Task: estimate the LAK ΔSCF on r²SCAN geometries result for a Si atom (bonded to 3 O at 1.61 to 1.67 Å and 1 Si at 2.51 Å; 1.2 Å from the defect's centre; 3.5 Å into the amorphous SiO2 from the electrode's outer plane) at an O vacancy (3.8 Å into the amorphous SiO2 from the electrode's outer plane) in a stack of Ru(0001)/a-SiO2/Ru(0001) stack with 1.1 extra O atoms per nm² (remark: atoms' shifts narrowly missed their lab check; one small model of the interface; the oxide's binding energies are probably too high).
Answer: Si 2p CEBE (zero at EF, scale calibrated to one measured line) 102.18 eV